Calculated properties

compound	symmetry	functional	result
monoclinic Tl₂MnZr₂Se₆	C2/m	r2SCAN+rVV10	theoretical direct gap Eg^dir 0.99 eV; theoretical electronic band gap Eg with SOC included 0.85 eV
monoclinic TlBaMnCl₅	C2/c	HSE06 hybrid DFT	theoretical direct gap Eg^dir 5.40 eV; theoretical electronic band gap Eg with SOC included 5.04 eV
KNaTcBr6	P-31c	HSE06 hybrid DFT	theoretical direct gap Eg^dir 2.92 eV
monoclinic dimagnesium tricarbide	C2/m	HSE06 hybrid DFT	theoretical direct gap Eg^dir 3.10 eV; theoretical electronic band gap Eg with SOC included 2.30 eV
tetragonal strontium zirconium trioxide	I4/mcm	GW (G₀W₀@r2SCAN)	theoretical direct gap Eg^dir 5.91 eV; quasiparticle renormalization factor Z at the VBM 0.76; quasiparticle weight at the conduction band minimum 0.82; theoretical electronic band gap Eg with SOC included 5.80 eV; theoretical lowest direct bandgap including spin-orbit interaction 5.88 eV
CaMg3GeN4	Cm	HSE06 hybrid DFT	theoretical direct gap Eg^dir 2.34 eV; theoretical electronic band gap Eg with SOC included 2.32 eV
trigonal TlHgScF₆	P312	HSE06 hybrid DFT	theoretical direct gap Eg^dir 4.33 eV; theoretical electronic band gap Eg with SOC included 4.20 eV; theoretical lowest direct bandgap including spin-orbit interaction 4.31 eV
triclinic MgMo₃S₄	P1̄	HSE06 hybrid DFT	theoretical direct gap Eg^dir 2.01 eV; theoretical electronic band gap Eg with SOC included 1.89 eV
tetragonal GePoO₄	I4₁/amd	HSE06 hybrid DFT	theoretical direct gap Eg^dir 4.74 eV; theoretical electronic band gap Eg with SOC included 3.48 eV; theoretical lowest direct bandgap including spin-orbit interaction 3.57 eV
triclinic C₃₂H₃₄N₄O₁₀	P1̄	HSE06 hybrid DFT	theoretical direct gap Eg^dir 1.82 eV; theoretical electronic band gap Eg with SOC included 1.78 eV
AsS5Cl	P1	HSE06 hybrid DFT	theoretical direct gap Eg^dir 3.20 eV; theoretical electronic band gap Eg with SOC included 2.92 eV
HfSbH	P-6m2	HSE06 hybrid DFT	theoretical direct gap Eg^dir 0.25 eV; theoretical electronic band gap Eg with SOC included 0.00 eV